Calculated properties

| compound | space group | system | theory | surface formation energy [J m-2] |
|---|---|---|---|---|
| D022 TaNi3(101) slab | #139 | top layer a half layer of Ni, then Ni and Ta | r²SCAN | 3.06 |